Simulation summary

At the HSE06 level, V_O defect in the interface region of a-HfO$_{2}$ on a-In$_{2}$O$_{3}$ (1.0 Å into the a-HfO$_{2}$ from interface 1) (remark: one site in one model; one charge is only metastable; this method missed its lab check) shows a defect level (+1/0) above E$_{V}$ of a-In$_{2}$O$_{3}$ of 2.88 eV.